Calculated properties

With PBEsol, we obtain for Ga2Se5 in I4/m a Debye temperature from elastic constants of 239.8 K. Calculations on Sc3Zr2TiCo6 in Cmmm (+1.2% biaxial strain in the (001) plane) with PBEsol yield a V/N of 14.9 A^3/atom.